Calculated properties

DD-r²SCAN run on c-silicon, Mo on a lattice site, net spin 2 μB at charge 0 and 1 μB at charge -1 (remark: such values missed their lab check) finished: Franck–Condon relaxation energy in charge state 0 after a vertical transition from charge state -1 = 0.06 eV, dimensionless Huang–Rhys coupling constant S for the defect relaxing in charge state 0 from its charge -1 geometry = 1.7, effective vibrational quantum ħΩ at charge 0 along the generalized coordinate Q between charge states 0 and -1 = 35 meV, Franck–Condon relaxation energy in charge state -1 after a vertical transition from charge state 0 = 0.06 eV, dimensionless Huang–Rhys coupling constant S for the defect relaxing in charge state -1 from its charge 0 geometry = 1.7, effective vibrational quantum ħΩ at charge -1 along the generalized coordinate Q between charge states 0 and -1 = 36 meV
DD-r²SCAN run on monoclinic hafnia, N interstitial defect, net spin 0 μB at charge +1 and 1 μB at charge 0, in a metastable form at charge +1 (remark: a lower electronic state was found; such values missed their lab check) finished: Franck–Condon relaxation energy in charge state +1 after a vertical transition from charge state 0 = 2.17 eV
r²SCAN run on alpha-quartz silicon dioxide, Pt interstitial defect, net spin 1 μB at charge +1 and 0 μB at charge 0 (remark: such values missed their lab check) finished: Franck–Condon relaxation energy in charge state +1 after a vertical transition from charge state 0 = 1.61 eV, dimensionless Huang–Rhys coupling constant S for the defect relaxing in charge state +1 from its charge 0 geometry = 82, effective vibrational quantum ħΩ at charge +1 along the generalized coordinate Q between charge states +1 and 0 = 16 meV, Franck–Condon relaxation energy in charge state 0 after a vertical transition from charge state +1 = 1.64 eV, dimensionless Huang–Rhys coupling constant S for the defect relaxing in charge state 0 from its charge +1 geometry = 76, effective vibrational quantum ħΩ at charge 0 along the generalized coordinate Q between charge states +1 and 0 = 18 meV
r²SCAN run on beta-silicon nitride in P6_3/m, P substitutional on Si, net spin 0 μB at charge -1 and 1 μB at charge -2 (remark: it has rearranged away from the named sites; one charge is never the lowest (negative U); from an extrapolated curve; such values missed their lab check) finished: Franck–Condon relaxation energy in charge state -2 after a vertical transition from charge state -1 = 1.52 eV, dimensionless Huang–Rhys coupling constant S for the defect relaxing in charge state -2 from its charge -1 geometry = 37